| formula | theory | remark | log10 k$_f$(200 °C) in s⁻¹ | log10 k$_f$(300 °C) in s⁻¹ | log10 k$_f$(400 °C) in s⁻¹ | log10 k$_b$ (s⁻¹ per site, unit coverages) at 300 °C |
|---|---|---|---|---|---|---|
| loss of one H atom from adsorbed SiHF$_2$ to the Pt(111) surface, leaving SiF$_2$* and H* | harmonic transition-state theory on optB88-vdW//rev-vdW-DF2 | the same calculation in rev-vdW-DF2 missed its lab check on barriers; the saddle is mainly another motion than the bond's breaking | 11.5 | 11.6 | 11.7 | 3.6 |